Calculated properties

According to optB86b-vdW on r2SCAN geometries, a substitutional Pd impurity at the Ru site in tetragonal Ru2Al3 in I4/mmm (remark: not checked against measurements) has a Pd impurity formation energy, referenced to bulk Pd and bulk Ru of -0.39 eV.

According to r2SCAN+rVV10, a surface Zr atom (bonded to 6 O, and to O of the adsorbate; 1.5 Å below the adsorbate-free surface's top heavy atom; one of 2 alike) beside intact adsorbed Hf(OMe)4 on hydroxylated monoclinic ZrO2(-111), with 4.5 bridging OH per nm² (coverage 0.75 per nm²) (remark: a bond of the surface opens) has a shortest Zr–O bond length of 2.07 Å, a longest Zr-O bond distance of 2.33 Å and an interatomic distance of the Zr-O bond (substrate to adsorbate) of 2.27 Å.

At the harmonic transition-state theory on rev-vdW-DF2 level, the elementary step CH3CH2OH* → CH3CHOH* + H* on CH2CHCH2-covered Rh(111) with 3.0 preadsorbed CH2CHCH2 per nm² (supercell area of 1.01 nm²) (remark: this method missed its lab check on clean surfaces' barriers; any barrier to entering the layer is left out) shows a log10 γ (reaction probability per gas-phase collision with the surface, no blocking by the layer, 300 °C) of -4.0.

According to PBE0-D3(BJ) on r2SCAN+rVV10 geometries, the reaction Si-H + H2S → Si-SH + H2 of one molecule with one Si-H bond in amorphous H12Si108 (a-Si:H, 10 at.% H) (bond length 1.5 Å (site chosen for a low product energy), attacked Si bonded to 1 H and 3 Si, leaving H bonded to 1 Si) (remark: the same calculation in r2SCAN+rVV10 missed its lab check on reaction energies; a learned potential made the glass; some cells of the glass have a lower form) has a final-state energy relative to the free reactant molecule and pristine glass (by-product in the gas phase, negative if exoergic) of -0.76 eV.

At the PBEsol on HSE06 geometries level, the Lu–Sn complex (Lu(Hf)–Sn(Hf)) in monoclinic hafnia in P21/c (net charge +1, spin quantum number 1, approx. C1 local symmetry) shows a total hafnium spin population of -0.06 electrons, a total lutetium spin population of 0.02 electrons, a total oxygen spin population of 2.04 electrons and a total tin spin population of 0.00 electrons.

At the transition-state theory on rev-vdW-DF2//r2SCAN+rVV10 level, the reaction Ge-H* + AlCl3 → Ge-Cl* + AlHCl2 (ligand's swap with surface hydrogen) on dimerized Ge(100)-(2×1), θ(H) = 1 ML, one H on every dimer atom (1.28 nm² supercell) (remark: not checked against measurements; the products lie above the transition state) shows a log10[k(300 °C)/s⁻¹], starting from the adsorbed state of 6.6 and a log10[k(400 °C)/s⁻¹], starting from the adsorbed state of 7.5.

At the DD-PBE0 on HSE06 geometries level, the Ge–Mn complex (Ge(Ga)–Mn(Ga)) in gallium nitride (net charge +1, spin quantum number 2, approx. C1 local symmetry) shows a total gallium spin population of 0.10 electrons, a total germanium spin population of 0.01 electrons, a total manganese spin population of 3.77 electrons and a total nitrogen spin population of 0.12 electrons.

According to transition-state theory on PBEsol with r2SCAN+rVV10's prefactor, a single Ta adatom on monolayer h-BN (remark: the same calculation in r2SCAN+rVV10 missed its lab check on barriers; functionals disagree on its spin) has a rate constant k_hop(25 °C) per path, easiest direction of 5.4e+06 s⁻¹, a rate constant k_hop(100 °C) per path, easiest direction of 5.3e+07 s⁻¹, a rate constant k_hop(250 °C) per path, easiest direction of 7.3e+08 s⁻¹ and a rate constant k_hop(400 °C) per path, easiest direction of 3.1e+09 s⁻¹.

At the DFT-r2SCAN level, a substitutional Ir impurity at the Cu site in cuprite (copper(I) oxide) shows a Bader charge on Ir for defect charge state q = +2 of 0.35 e, a Bader charge on Ir for defect charge state q = 0 of 0.10 e and a Bader charge on Ir for defect charge state q = -1 of -0.14 e.

At the DFT-r2SCAN level, an unsupported (010) film with a thickness of 0.67 nm, made of orthorhombic nickel monosilicide in Pnma (4 atomic planes, ordered array of 3.5 Cl adatoms per nm² on the upper surface) shows an electronic density of states D(E_F) per atom of the conducting material of 0.324 states/(eV atom).

At the r2SCAN+rVV10 level, an antiparallel bilayer of boron phosphide with its upper layer shifted 5/12 of the cell's long diagonal from Ab Ac stacking (sites lettered from the bottom, anions in capitals, Ab Ba is at 1/3) (remark: not checked against measurements) shows an energy relative to Ab Ba stacking of -3.73 meV per unit cell and an interlayer distance between facing atomic planes of 3.996 Å.

According to r2SCAN on HSE06 geometries, the Ti–vacancy complex (Ti(Mg)–Va(Mg)) in magnesium oxide (charge -1, spin 1/2, about Cs symmetry, nucleus: O with 1 Ti at 2.00 Å and 4 Mg at 2.00 to 2.11 Å, 2.0 Å from the atom with the most spin) (remark: in a test radical the isotropic part was over 25% off the all-electron value) has a ¹⁷O Fermi contact term of -0.21 MHz and an electron–nuclear dipolar coupling constant T for ¹⁷O (A∥ = A_iso + 2T) of -3.88 MHz.

According to LAK ΔSCF on r2SCAN geometries, the nearest metal to an H on metal at an O vacancy holding two H (charge 0) in In-Ga-O in the amorphous phase (In:Ga at. ratio 3:1) (remark: not checked against measurements; a learned potential made the glass) has a mean Ga 2p core-level binding-energy shift over 9 Ga sites (relative to the Ga mean in the defect-free film) of -0.15 eV, a Ga 2p XPS binding-energy shift from the element's average in the defect-free film (lowest of 9 sites occupied by Ga) of -0.73 eV, a Ga 2p binding energy minus its mean over Ga atoms in the defect-free film, highest of 9 sites where the atom in question is Ga of 0.15 eV, a 1σ scatter in ΔE_B(Ga 2p) over 9 sites where the atom is Ga of 0.28 eV, a site-averaged gallium 2p core-electron binding energy shift (ΔCEBE) for the 6 sites bonded to 3 oxygen and 1 hydrogen atoms, relative to the gallium mean in the defect-free film of -0.22 eV and a site-averaged gallium 2p core-electron binding energy shift (ΔCEBE) for the 3 sites bonded to 4 oxygen and 1 hydrogen atoms, relative to the gallium mean in the defect-free film of -0.02 eV.

According to DFT-PBEsol, the Ti interstitial in aluminum nitride (+2 charge state with 2 unpaired e⁻) has a minimum titanium–nitrogen separation r_min of 1.99 Å, a k_stretch(Ti–N) for the nearest N of 11.1 eV/Å², a Ti–N distance (2nd to 3rd nearest N atoms) of 2.15 Å, a k_stretch(Ti–N) for the 2nd–3rd closest N atoms to Ti of 5.9 eV/Å², a d(Ti–N) for the 4th–5th nearest N atoms of 2.25 Å and a radial spring constant between titanium and the 4th to 5th closest nitrogen atoms of 2.7 eV/Å².

According to ωB97X-D3(BJ), gaseous IrCp(CO)(NCMe) (name: (acetonitrile)(carbonyl)(cyclopentadienyl)iridium) has a net atomic charge of iridium in the Hirshfeld scheme of 0.13 e, a Hirshfeld charge on the Cp ligand of 0.05 e, a Hirshfeld charge on the CO ligand of -0.06 e and a Hirshfeld partial charge on the CH₃CN ligand of -0.12 e.

At the rev-vdW-DF2 level, Co(CH3N(CH3)CH2CHN(CH3)CH3)Cl2 adsorbed on Co/Si-terminated CoSi2(110) (remark: some starts fell apart, so it may be short-lived) shows a minimum bond length from adsorbed-species cobalt to surface silicon of 2.12 Å, a minimum bond length from adsorbed-species nitrogen to surface cobalt of 2.06 Å, a minimum bond length from adsorbed-species carbon to surface cobalt of 2.02 Å, a minimum bond length from adsorbed-species chlorine to surface silicon of 2.31 Å, a minimum bond length from adsorbed-species chlorine to surface cobalt of 2.30 Å and a largest C-N bond length inside the adsorbate of 1.49 Å.

According to TASK on r2SCAN geometries, Pmc2₁ MgZnO2 with an Ce-for-Mg substitution level of 3.12% (6.6×10²⁰ cm⁻³) (non-SOC calculation, ordered alloy host at its undoped r2SCAN lattice constants, periodic neutral impurity array) (remark: not checked against measurements) has an electron–dopant coupling strength (RMS matrix element × cell volume, Δk = 0.56 Å⁻¹, 0.78 eV from the CB edge) of 96 eV Å³.

According to DFT-HSE06, the Mg–P complex (Mg(Si)–P(Si)) in 4H-silicon carbide (4H polytype, charge 0, spin 1/2, on the quasi-cubic site of Si and the quasi-cubic site of Si, about C1 symmetry, nucleus: P with 4 C at 1.74 to 1.84 Å, part of the defect, 3.79 Å from the atom with the most spin) has a Voronoi spin population of the atom of 0.000 electrons.

At the DD-PBE0 level, oxygen interstitial defect in amorphous In-Ga-Zn oxide of metal composition In:Ga:Zn = 1:1:2 (at a site where it rests at charge 0 as a peroxide ion, with O bonded to Zn at 1.97 Å, In at 2.17 Å, and O bonded to Zn at 2.06 Å, Zn at 2.06 Å, Zn at 2.41 Å) (remark: a learned potential made the glass; not checked against measurements, and a related check on crystals missed; a single hole may be bound too weakly; one site in one model) shows an effective two-electron correlation energy (U_eff) of -1.07 eV.

At the r2SCAN molecular dynamics level, the recoil ejection of F from the surface of initially bare Ru(0001), then modified (added F: 1.3 per nm²) (kick along the outward normal to the F atom, which has 3 F-Ru bonds to the surface and is outermost, 0.76 nm² cell at 0 K) (remark: not checked against measurements) shows an outward kinetic energy of escaped fluorine (estimated, 6.144 eV recoil) of 1.95 eV.

At the DFT-HSE06 level, the C–Y complex (C(O)–Y(Al)) in α-aluminum oxide in R-3c (charge -1, spin 1/2, about C1 symmetry, nucleus: O with 3 Al at 1.81 to 1.95 Å and 1 Y at 2.12 Å, 4.2 Å from the atom with the most spin) shows a local p-channel spin population (PAW-sphere projection) of 0.012 electrons.

At the r2SCAN+rVV10 level, the reaction Si2H6(g) → SiH3* + SiH3* (dissociative adsorption; SiH3 goes to the Ga atom and SiH3 to the As atom) at two bonded surface atoms (bare Ga and bare As) on clean (111)A surface of GaAs with 2×2 reconstruction (1.66 nm² supercell) shows a R(Si-Ga) in the transition-state geometry, new bond of 2.71 Å, a R(Si-As) in the transition-state geometry, new bond of 2.42 Å, a TS bond length of the Si–Si bond that is cleaved of 2.84 Å and a lower bound on the imaginary frequency of the transition state of 140 cm^-1.

At the LC-ωPBE-D3(BJ)/SMD//B3LYP-D4 level, the aqueous cleavage of the Zr-O bond of ZrF3-OSi(OH)3 (a cluster model of a silicate of Zr) by HF2⁻ (3 further explicit waters, etchant at 1 mol/L, a path on which the metal first binds the new group) (remark: this method missed its lab check; the metal has fewer neighbors than in many solids, so may react far more easily than its film; the metal may hold too few waters; ωB97M-V's barriers on metals are below measured ones; forms with a further bridge, which can be much lower, were left out) shows an effective activation Gibbs energy at 25 °C (maximum rise above the lowest preceding minimum, reactants included) of 42.8 kJ/mol and a log10(k_Eyring/s⁻¹) per bond at 25 °C with 1 mol/L etchant of 5.3.

According to rev-vdW-DF2, the splitting of surface-bound MoO2Cl2 into adsorbed MoO2Cl and one chlorine adatom on the silicon-terminated (110) face of Mo3Si precovered with 5.9 iodine atoms per square nanometer (supercell area of 1.35 nm²) (remark: the barrier may be far too high, as the path may not begin at the reactant's lowest pose; the layer rearranges into a higher form than its reference, and a lower one may exist) has a Mo-Cl bond length in the transition state (breaking bond) of 3.03 Å, a ν_imag of the transition state (magnitude, slab frozen) of 48 cm^-1, a total net Bader charge of the adsorbed species in the TS geometry of -2.34 e and a zero-point energy correction to the forward activation energy of -0.01 eV.